Simulation summary

formula	case	functional	remark	hop distance over the barrier [Å]	maximum host-atom displacement between the endpoints of the migration step [Å]	single-hop migration barrier from the shallower site (coarser settings) [eV]	single-hop migration barrier from the deeper site (coarser settings) [eV]
a-Al$_{2}$SiO$_{5}$	one Kr atom, at one cell's bottleneck, in a ring of 4 Al, 2 Si and 6 O atoms, centred 1.93 Å from the nearest atom of the undisturbed glass, closest contact Kr to O 2.62 Å	r2SCAN+rVV10	a learned potential made the glass; bonds of the glass change; one of the path's saddles is unconfirmed, so the barrier may be too low	5.8	0.4	1.93	1.98
a-Na$_{2}$Si$_{2}$O$_{5}$	one H2 molecule, at one cell's bottleneck, in a ring of 2 Na, 3 Si and 5 O atoms, centred 2 Å from the nearest atom of the undisturbed glass, closest contact H to O 2.15 Å	r2SCAN+rVV10	a learned potential made the glass; a lower path may be missing	2.1	0.5	0.08	0.18